* Ti4SiC2S (P-6m2), (11-20) surface, 7.7 Å film: HSEsol (remark: doubtful: it includes the strain energy of another functional's geometry) surface energy γ 2.60 J/m²
* Ni2Co6Fe (Immm), (1 1 0) surface, 9.3 Å slab: EAM (force field) surface energy γ 2.29 J/m²
* D022 niobium trialuminide (I4/mmm), (1 0 0) surface, 7.6 Å slab: SevenNet-0 (machine-learned potential) surface energy γ 1.51 J/m²
* IrZnGa (P-62m), (10-10) surface, 20.5 Å film: HSE (remark: doubtful: it includes the strain energy of another functional's geometry) surface energy γ 1.47 J/m²